the barium iridium sulfide BaIrS₂ (Cmcm) was studied in MACE-MPA-0 (machine-learned potential), where its volume per atom equals 24.6 Å^3/atom. Within r2SCAN, TaRhZn₂ intermetallic (Cmm2) is found to have a volume per atom of 14.8 Å^3/atom. Within r2SCAN, Ta₂Ti₃Pt₃ intermetallic (Cmmm) is found to have a volume per atom of 16.1 Å^3/atom. the tantalum niobium boride TaNb₃B₄ (Pm3̄m) was studied in PBEsol, where its volume per atom equals 11.9 Å^3/atom. Within Stillinger-Weber (force field), Zn₆S₅Se (C222) is found to have a volume per atom of 20.5 Å^3/atom. Fe4Co4Si3Ge (Pm) was studied in r2SCAN, where its volume per atom equals 11.3 Å^3/atom. Within PBEsol, Ca₂Ti₂S₅O (Fmm2) is found to have a volume per atom of 18.0 Å^3/atom. Within PET-OMAD-S (machine-learned potential), RuIrPd intermetallic (P3m1) is found to have a volume per atom of 14.0 Å^3/atom.